Calculated properties

Si DB with three C nearest neighbours near the interface of SiO₂/4H-SiC, polar faces, 0.8 Å into the 4H-SiC from interface 1, the Si face, (0001), of 4H-SiC against SiO2, total charge 0, reaction: Si-F + H2O → Si-OH + HF; HISS (remark: one path at one site in one model; the bonds that change differ from those named; not checked against measurements); reactant-state energy measured from the neutral passivated site and a gas-phase H₂O molecule at infinite separation -0.18 eV; E_TS − [E(neutral passivated site) + E(H₂O, gas)] 2.65 eV; energy of the final state with respect to the neutral passivated site alone and a free H₂O molecule 0.25 eV
near-interface Si dangling bond (back bonds: 2 Si, 1 O) in HfO₂ on Si(001), 0.4 Å into the Si from interface 1, the upper (001) face of Si against HfO2, total charge 0, reaction: Si-F + H2O → Si-OH + HF; HSE (remark: one path at one site in one model; an end point may not be fully relaxed; not checked against measurements); reactant-state energy measured from the neutral passivated site and a gas-phase H₂O molecule at infinite separation 0.13 eV; energy of the final state with respect to the neutral passivated site alone and a free H₂O molecule 0.82 eV
unsaturated bond on a Ga atom bonded to three N atoms, close to the interface of SiO₂ on the polar faces of GaN, 0.7 Å into the GaN from interface 1, the Ga face, (0001), of GaN against SiO2, total charge 0, reaction: Ga-Cl + H2O → Ga-OH + HCl; r²SCAN (remark: one path at one site in one model; not checked against measurements); reactant-state energy measured from the neutral passivated site and a gas-phase H₂O molecule at infinite separation -1.24 eV; E_TS − [E(neutral passivated site) + E(H₂O, gas)] 0.77 eV; energy of the final state with respect to the neutral passivated site alone and a free H₂O molecule 0.38 eV
a Ge dangling bond (backed by three Ge) near the interface of GeO2 on Ge(001), 0.9 Å into the Ge from interface 1, total charge 0, reaction: Ge-F + H2O → Ge-OH + HF; r2SCAN+rVV10 (remark: one path at one site in one model; not checked against measurements); reactant-state energy measured from the neutral passivated site and a gas-phase H₂O molecule at infinite separation -0.65 eV; energy of the final state with respect to the neutral passivated site alone and a free H₂O molecule -0.42 eV